Computed values

Compound & Symmetry & System & Method & Result \\
\hline
La$_{3}$ScO$_{6}$ & R$\bar{3}$ & - & r2SCAN & lattice thermal conductivity in r2SCAN at 300 K in the best direction 5.57 W/(m K) \\
BaSrCeZrO$_{6}$ & P2$_{1}$ & temperature: 300 & r2SCAN & lattice thermal conductivity in r2SCAN at 300 K in the best direction 2.02 W/(m K); mean lattice thermal conductivity with one isotope of each element at 300 K by the Boltzmann equation in r2SCAN 2.00 W/(m K); share of the heat-carrying phonons' scattering that is by four-phonon collisions at 300 K by the Boltzmann equation in r2SCAN 12.6 %; free path beyond which half of the heat is carried at 300 K by the Boltzmann equation in r2SCAN 27.9 nm; lattice thermal conductivity along a at 300 K by the Boltzmann equation in r2SCAN 1.99 W/(m K); lattice thermal conductivity along b at 300 K by the Boltzmann equation in r2SCAN 2.01 W/(m K) \\